| crystal | space group | case | theory | remark | result |
|---|---|---|---|---|---|
| Ti3VN2 | Imma | - | mBEEF | - | near-Fermi-level density of states (DOS, window half-width ≈ 0.4 eV) 0.578 states/eV per atom |
| TiTa5Pt2 | P-4m2 | neutral H interstitial, 32-atom cell, from the pure elements | r2SCAN meta-GGA | - | formation enthalpy 0.27 eV |
| HfZr3S4Se4 | P3 | Sb_S (next to 1 Hf and 2 Zr), substitution level 1/12 | HSE06+D3(BJ) | - | calculated E_gap (HOMO-LUMO) 0.440 eV; net magnetic moment of the simulation cell (spin only) 1 μB; highest spin moment of any atom 0.322 μB |
| InGeTe3 | P21/m | - | r2SCAN meta-GGA | - | near-Fermi-level density of states (DOS, window half-width ≈ 0.2 eV) 0.347 states/eV per atom |
| CsNaCd2Sb2(11-20) | P-3m1 | 12.1 Å thick layer | DFT (PBEsol) | - | valence band maximum below the vacuum level 3.68 eV |
| RbLiCdS2 | C2/m | neutral Li vacancy, 30-atom cell, from the pure elements | rev-vdW-DF2 | doubtful: it includes the strain energy of another functional's geometry | formation enthalpy 3.31 eV |
| SrMnIrP2(100) | I-4m2 | 5.9 Å thick layer | PBEsol+DMFT | - | maximum dynamically screened moment of a d shell in the paramagnetic state 2.612 μB; largest instantaneous d-shell magnetic moment 2.940 μB |
| InGa4As5 | I-4m2 | (100) surface, 6.1 Å film | r2SCAN+rVV10 | - | electron affinity 4.75 eV |
| Na2Li2IrO4(001) | C2/m | 18.0 Å thick layer | r2SCAN meta-GGA | - | highest spin moment of any atom 0.543 μB |
| La2IrPd | Fm-3m | Mn substituting for Ir, 1 in 8 | r2SCAN+rVV10 | - | near-Fermi-level density of states (DOS, window half-width ≈ 0.4 eV) 0.614 states/eV per atom; DOS spin polarization near EF -3.03 %; net magnetic moment of the simulation cell (spin only) 3.721 μB; highest spin moment of any atom 4.383 μB |
| La5P4S | I4/mmm | - | SevenNet-0 (machine-learned potential) | without LO-TO splitting | highest Γ-point phonon frequency 237 cm⁻¹ |
| BaSi2 (barium disilicide) | P4332 | Co_Si, substitution level 1/32 | DFT (PBEsol) | doubtful: the moment doesn't fit the electron count, so bands are partly filled on this k-mesh | calculated E_gap (HOMO-LUMO) 0.000 eV |
| Ta5W4Ru | - | (110) film, thickness ~9 Å, Cu replacing the outermost Ru atoms | HSE06 hybrid DFT | - | near-Fermi-level density of states (DOS, window half-width ≈ 0.2 eV) 0.564 states/eV per atom |
| Cs2ZrBr5I | I4mm | V_I[0], supercell of 36 atoms | revM06 | - | calculated largest energy gap near the Fermi level 3.189 eV; net magnetic moment of the simulation cell (spin only) 1 μB; highest spin moment of any atom 0.719 μB |
| HoRh2B2C(100) | I4/mmm | 3.7 Å thick layer | PBEsol+SOC | not the ground state | surface energy σ 2.00 J/m2 |
| Pb4SnSSe4(11-20) | R3m | 8.5 Å thick layer | DFT (PBEsol) | - | electron affinity 3.65 eV |